DFT results

vdW-DF3-opt1 gives Sc3Zn2Ga intermetallic (space group P4/mmm) a D(E) averaged from about 0.2 eV below to about 0.2 eV above EF of 0.844 states/eV per atom.

r2SCAN predicts that a N substitutional on B in scandium rhodium zinc boride Sc2Rh5ZnB2 (space group P4/mbm) (site fraction 1/8) has a substitution energy of 2.57 eV.

PBEsol gives a neutral Ti vacancy (11-fold site) in Ti6PtTe2 (space group P-62m) (27-atom cell, from the pure elements) a defect formation enthalpy ΔHf of 1.45 eV.

r2SCAN+rVV10 gives a Fe substitutional on Ni in η-carbide-type Ti4Ni2O (site fraction 1/8) a D(E) averaged from about 0.4 eV below to about 0.4 eV above EF of 0.787 states/eV per atom, a spin polarisation near the Fermi level of 19.88 %, a total spin moment per cell of 8.528 μB and a largest single-site spin moment (m_max) of 1.958 μB.

DD-RSH-CAM+SOC gives MgZn5Ge3O12 (space group P1) a calculated energy band gap of 6.48 eV.

r2SCAN gives a Mg substitutional on Ag in AgGa6Sn intermetallic (space group P4/mmm) (site fraction 1/4) a unit cell dimension a of 4.313 Å, a unit-cell edge length c of 8.230 Å, a ⟨d⟩ from the doped site to its 12 NNs of 2.976 Å and a change in average atomic volume of 0.413 %.

r2SCAN predicts that W substituting for Mo (site 3 of 4) in TaMo3 (space group P-1) (1 in 24) has a unit cell dimension a of 3.186 Å, a b of 4.496 Å, a unit-cell edge length c of 9.426 Å, a ⟨d⟩ from the doped site to its 8 NNs of 2.754 Å and a change in average atomic volume of 0.058 %.

PBEsol gives Ag2Ga2TeSe3 (space group Fmm2) a mean atomic volume of 25.6 Å^3/atom.

r2SCAN gives the (11-20) facet of Au2Cu2Sn3Bi intermetallic (space group P3m1) (6.4 Å slab) a surface energy γ of 0.72 J/m².

r2SCAN+SOC predicts that a neutral Zr-on-Hf antisite defect in Hf2ZrPd9 intermetallic (space group P4/mmm) (pure-element reservoirs, 24-atom supercell) (remark: doubtful: it includes the strain energy of another functional's geometry) has a defect formation enthalpy ΔHf of 0.19 eV.

SOGGA predicts that the (110) facet of La2IrPd intermetallic (space group Fm-3m) (10.1 Å slab) (remark: doubtful) has a D(E) averaged from about 0.2 eV below to about 0.2 eV above EF of 0.602 states/eV per atom.

HSE06 gives the (101) facet of palladium silicide Pd4Si (space group P4/nbm) (9.1 Å slab) (remark: doubtful: it includes the strain energy of another functional's geometry) a surface energy γ of 1.38 J/m².

HSE06 predicts that a neutral Ta-on-W antisite defect in TaWMo2 intermetallic (space group P4/mmm) (pure-element reservoirs, 32-atom supercell) (remark: doubtful: it includes the strain energy of another functional's geometry) has a defect formation enthalpy ΔHf of -0.34 eV.

r2SCAN predicts that the (101) facet of titanium cobalt germanide Ti4CoGe3 (space group I4/mcm) (4.4 Å slab) has an average nearest-neighbor distance of 2.465 Å, a slab thickness d between the centres of the outermost atoms of 3.047 Å and a shortest interatomic distance of 2.289 Å.

r2SCAN gives Ga8N3As4Sb (space group P3m1) a unit cell dimension a of 3.749 Å and a unit-cell edge length c of 24.87 Å.

PBEsol gives the (100) surface of AgSO4 (space group I-4) (11.7 Å film) a surface energy γ of 0.12 J/m².